Simulation summary

## Mg4W2O9 (C2/c)
r2SCAN+U shifted to the HSE06 gap results
589 nm refractive index for polarization 32° off the c-axis: 2.07
n(589 nm) at 33° from the a axis: 2.17
refractive index along the b axis at 589 nm: 2.20

## C17H20F2N4O3S (P1)
r2SCAN+rVV10 shifted to the HSE06 gap results
589 nm refractive index for polarization 50° off the c-axis: 1.62
n(589 nm) at 18° from the a axis: 1.73
refractive index at 589 nm for light polarized at 42° to b: 1.81

## CsRb2SrCl5 (Immm)
r2SCAN+rVV10 shifted to the HSE06 gap results
index of refraction along a at a wavelength of 589 nm: 1.58
refractive index along the b axis at 589 nm: 1.57
refractive index n_c at 589 nm: 1.58

## C12H8ClFN4O7 (P-1)
r2SCAN+rVV10 shifted to the HSE06 gap results
n(589 nm) at 42° from the a axis: 1.55
589 nm refractive index for polarization 34° off the c-axis: 2.10
refractive index at 589 nm for light polarized at 28° to b: 2.25

## BaCrUO6 (C2)
r2SCAN+U shifted to the HSE06 gap results
589 nm refractive index for polarization 24° off the c-axis: 1.96
n(589 nm) at 25° from the a axis: 2.23
refractive index along the b axis at 589 nm: 2.27

## NaPmCr2O8 (I-4m2)
r2SCAN shifted to the HSE06 gap results
ordinary index n_o at 589 nm (E ⊥ c): 2.11
refractive index n_c at 589 nm: 2.24

## AsP3 (Pm)
r2SCAN+rVV10 shifted to the HSE06 gap results
589 nm refractive index for polarization 11° off the c-axis: 3.28
n(589 nm) at 23° from the a axis: 3.89
refractive index along the b axis at 589 nm: 3.91

## FrRbVS3 (C2/m)
r2SCAN+rVV10 shifted to the HSE06 gap results
refractive index along the b axis at 589 nm: 2.03
n(589 nm) at 12° from the a axis: 2.27
589 nm refractive index for polarization 50° off the c-axis: 2.52

## silver gallium oxide (Pna2_1)
r2SCAN shifted to the HSE06 gap results
index of refraction along a at a wavelength of 589 nm: 2.19
refractive index along the b axis at 589 nm: 2.34
refractive index n_c at 589 nm: 2.26

## C14H16O4Se (C2/c)
r2SCAN+rVV10 shifted to the HSE06 gap results
refractive index along the b axis at 589 nm: 1.68
n(589 nm) at 3° from the a axis: 1.73
refractive index approximately perpendicular to (001) at a wavelength of 589 nm: 2.05

## Ba4P3 (Pbam)
r2SCAN+rVV10 shifted to the HSE06 gap results
index of refraction along a at a wavelength of 589 nm: 3.44
refractive index along the b axis at 589 nm: 3.37
refractive index n_c at 589 nm: 3.61

## CoAlTeO6 (C2/c)
r2SCAN+U shifted to the HSE06 gap results
refractive index along the b axis at 589 nm: 2.41
n(589 nm) at 19° from the a axis: 2.42
589 nm refractive index for polarization 19° off the c-axis: 2.57

## KLiCeBr6 (P-31c)
r2SCAN+rVV10 shifted to the HSE06 gap results
ordinary index n_o at 589 nm (E ⊥ c): 2.02
refractive index n_c at 589 nm: 1.97

## TlAl3(BO3)4 (R32)
r2SCAN shifted to the HSE06 gap results
ordinary index n_o at 589 nm (E ⊥ c): 1.90
refractive index n_c at 589 nm: 1.78

## RbCuUTe3 (Cmcm)
r2SCAN+rVV10 shifted to the HSE06 gap results
index of refraction along a at a wavelength of 589 nm: 3.24
refractive index along the b axis at 589 nm: 2.66
refractive index n_c at 589 nm: 4.17

## K2NpTe3 (C2/m)
r2SCAN+rVV10 shifted to the HSE06 gap results
index of refraction at 589 nm for light polarized perpendicular to the ab-plane: 2.57
refractive index along the b axis at 589 nm: 3.39
index of refraction along a at a wavelength of 589 nm: 3.46

## Y3Si3O10F (P2_1/c)
r2SCAN shifted to the HSE06 gap results
refractive index along the b axis at 589 nm: 1.71
n(589 nm) at 5° from the a axis: 1.73
refractive index approximately perpendicular to (001) at a wavelength of 589 nm: 1.74

## titanium oxydifluoride (C222_1)
r2SCAN+rVV10 shifted to the HSE06 gap results
index of refraction along a at a wavelength of 589 nm: 1.90
refractive index along the b axis at 589 nm: 1.90
refractive index n_c at 589 nm: 2.04

## Sr2CaMoO6 (C2/m)
r2SCAN shifted to the HSE06 gap results
refractive index along the b axis at 589 nm: 2.18
589 nm refractive index for polarization 21° off the c-axis: 2.19
n(589 nm) at 55° from the a axis: 2.21

## C6H14Cl2N2O2Zn (P-1)
r2SCAN+rVV10 shifted to the HSE06 gap results
refractive index at 589 nm for light polarized at 28° to b: 1.56
n(589 nm) at 13° from the a axis: 1.66
589 nm refractive index for polarization 37° off the c-axis: 1.69

## Au2Am(SO4)4 (C2/m)
r2SCAN shifted to the HSE06 gap results
n(589 nm) at 40° from the a axis: 2.36
589 nm refractive index for polarization 21° off the c-axis: 1.80
refractive index along the b axis at 589 nm: 2.76

## Rb3SeF7 (P4/mbm)
r2SCAN shifted to the HSE06 gap results
ordinary index n_o at 589 nm (E ⊥ c): 1.59
refractive index n_c at 589 nm: 1.60

## Cs2PbS2 (P2_1/c)
r2SCAN+rVV10 shifted to the HSE06 gap results
refractive index along the b axis at 589 nm: 2.25
refractive index n_c at 589 nm: 2.28
refractive index along a* (λ = 589 nm): 2.41

## BaAl2P2 (P2_1/c)
r2SCAN shifted to the HSE06 gap results
refractive index at 589 nm nearly normal to the bc plane: 3.57
589 nm refractive index for polarization 6° off the c-axis: 3.83
refractive index along the b axis at 589 nm: 3.93